orthorhombic C8H4N4O2Pb (C2221, #20) by r2SCAN+SOC => valence spin splitting 5 meV, conduction spin splitting 3 meV
hexagonal Sc4C2SbSe (P-6m2, #187) by r2SCAN => bulk modulus 114 GPa
trigonal TlInF6 (P-31c, #163) by r2SCAN => hole mass (in the ab plane) 4.9 m_e, hole mass (along c) 3.0 m_e
orthorhombic CaV2O(PO4)2 (Pnma, #62) by r2SCAN+U => bulk modulus 100 GPa
monoclinic KZn4(BO3)3 (P2/c, #13) by r2SCAN => distance to the next valence band 0.00 eV
orthorhombic Y2Ir3Al9 (Cmcm, #63) by r2SCAN => permittivity at 633 nm (ε1) 14, permittivity at 633 nm (ε2) 14
rhombohedral NpTeO6 (R-3, #148) by r2SCAN => net moment 0.0 μB/atom
monoclinic Na2MgZr2Se6 (C2/m, #12) by r2SCAN+rVV10 => quadrupole coupling size (Mg) 1.42 MHz, highest NQR line (Mg) 0.415 MHz, field gradient Vzz (Zr) -1.03 ×10²¹ V/m², field gradient's asymmetry (Zr) 0.36, quadrupole coupling size (Zr) 4.36 MHz, highest NQR line (Zr) 1.28 MHz
monoclinic RbWCl6 (C2/c, #15) by r2SCAN+U+rVV10 => mean spins with what they induce (W) 1 μB
double perovskite Ca2ScNbO6 by r2SCAN => field gradient Vzz (Ca) -2.31 ×10²¹ V/m², field gradient's asymmetry (Ca) 0.23, quadrupole coupling size (Ca) 2.28 MHz, highest NQR line (Ca) 0.487 MHz, field gradient Vzz (Sc) 0.62 ×10²¹ V/m², field gradient's asymmetry (Sc) 0.95
tetragonal La2MnIr4Si3 (P-4m2, #115) by r2SCAN => states at the Fermi level 0.53 per eV per atom
CrSbS4 (C2/m) by r2SCAN+rVV10 => electrons per atom (filled shells, Cr 3d) 4.7, band centre from the valence band top (filled shells, Cr 3d) -2.00 eV, electrons per atom (filled shells, Sb 5s) 1.4, band centre from the valence band top (filled shells, Sb 5s) -10.31 eV, electrons per atom (filled shells, Sb 5p) 2.4, electrons per atom (filled shells, S 3p) 4.5
monoclinic La4AuSeS2 (P2/m, #10) by r2SCAN+rVV10 => permittivity at 633 nm (ε1) -3.7, permittivity at 633 nm (ε2) 4.8
monoclinic Tl2LaHoS4 (P2/m, #10) by r2SCAN+rVV10 => mean electron mass 1.10 m_e
trigonal HfNiPdAl (P-3m1, #164) by r2SCAN => states at Fermi level with spin-orbit coupling 0.56 per eV per atom
orthorhombic BaSn5 (Immm, #71) by r2SCAN => resistivity times mean free path along worst axis 32.9 ×10⁻¹⁶ Ω m²